First-principles data

tetragonal LaPdGaN [P4/nmm]; HSE03; average DOS within approximately ±0.2 eV of the Fermi level 0.325 states/eV per atom
B2 ruthenium aluminide [Pm$\bar{3}$m]; TM; average DOS within approximately ±0.2 eV of the Fermi level 0.789 states/eV per atom; average v$_F$ 5.594 10⁵ m/s